Simulation summary

[PET-OMat-S+D3(BJ) (machine-learned potential)] Hg5S2Se2Te (space group R3m, No. 160): Voigt–Reuss–Hill shear modulus = 12.84 GPa, Young's modulus (Voigt–Reuss–Hill average) = 35.30 GPa, elastic modulus C11 = 63.57 GPa, elastic modulus C12 = 39.52 GPa, elastic modulus C13 = 34.33 GPa, elastic modulus C33 = 78.98 GPa
[PET-OMAD-S (machine-learned potential)] Al2SbBi (space group I-42d, No. 122): Voigt–Reuss–Hill shear modulus = 26.16 GPa, Young's modulus (Voigt–Reuss–Hill average) = 66.02 GPa, elastic modulus C11 = 69.21 GPa, elastic modulus C12 = 34.05 GPa, elastic modulus C13 = 34.52 GPa, elastic modulus C33 = 71.02 GPa
[PET-OMat-S (machine-learned potential)] Sc4Al3N7 (space group R3m, No. 160): Voigt–Reuss–Hill shear modulus = 145.6 GPa, Young's modulus (Voigt–Reuss–Hill average) = 355.9 GPa, elastic modulus C11 = 429.7 GPa, elastic modulus C12 = 124.6 GPa, elastic modulus C13 = 84.48 GPa, elastic modulus C33 = 474.8 GPa
[PET-OMAD-S (machine-learned potential)] Zr3V3N4 (space group R32, No. 155): Voigt–Reuss–Hill shear modulus = 117.3 GPa, Young's modulus (Voigt–Reuss–Hill average) = 300.0 GPa, elastic modulus C11 = 373.4 GPa, elastic modulus C12 = 130.9 GPa, elastic modulus C13 = 164.1 GPa, elastic modulus C33 = 372.8 GPa
[PBEsol] PdNiGeSi (space group Pmn2_1, No. 31): Voigt–Reuss–Hill shear modulus = 65.74 GPa, Young's modulus (Voigt–Reuss–Hill average) = 173.6 GPa, Hill-averaged Poisson ratio = 0.320, longitudinal acoustic velocity (polycrystalline average) = 5.592 km/s, polycrystalline transverse sound velocity = 2.876 km/s, Debye temperature ΘD from the average sound velocity = 398.9 K
[PBEsol] Cu2CdGeS3Se (space group Cm): Voigt–Reuss–Hill shear modulus = 28.05 GPa, Young's modulus (Voigt–Reuss–Hill average) = 74.99 GPa, highest Gamma-point phonon wavenumber of the calculated cell = 359.2 cm⁻¹, Hill-averaged Poisson ratio = 0.337, longitudinal acoustic velocity (polycrystalline average) = 4.758 km/s, polycrystalline transverse sound velocity = 2.362 km/s
[PBEsol] NaAlMo2O8 (space group P-3m1, No. 164): Voigt–Reuss–Hill shear modulus = 28.52 GPa, Young's modulus (Voigt–Reuss–Hill average) = 72.37 GPa, elastic modulus C11 = 144.4 GPa, elastic modulus C12 = 67.26 GPa, elastic modulus C13 = 22.23 GPa
[MACE-MPA-0 (machine-learned potential)] Ba4SbP (space group P4/mmm): Voigt–Reuss–Hill shear modulus = 10.60 GPa, Young's modulus (Voigt–Reuss–Hill average) = 28.49 GPa, elastic modulus C11 = 41.08 GPa, elastic modulus C12 = 26.33 GPa, elastic modulus C13 = 20.37 GPa, elastic modulus C33 = 58.38 GPa